Computed values

According to vdW-DF2, AlEt3 adsorbed on bare Mo(110) (adsorbed as the whole molecule, 0.89 per square nanometre) (remark: at best metastable, as a reacted form is lower in r2SCAN+rVV10) has a shortest bond length between an Al atom of the adsorbate and an Mo atom of the surface of 2.84 Å.